Computed values

Task: estimate the HSE03 result for the V-Pd-Pt compound V6PdPt in Pm-3.
Answer: theoretical energy band gap 0.0 eV